First-principles data

Calculations on the copper vanadium oxide Cu3VO4 (No. 121) with r2SCAN+rVV10 yield a volumetric mass density of 5.59 g/cm3, a ΔE vs. competing phases of 67 meV/atom and a cohesive energy (E_coh) of 4.95 eV per atom.

With r2SCAN, we obtain for the lithium palladium hydride LiPdH (No. 123) a volumetric mass density of 6.33 g/cm3, a ΔE vs. competing phases of -6 meV/atom, a cohesive energy (E_coh) of 3.09 eV per atom and a DOS at E_F of 0.17 per eV per atom.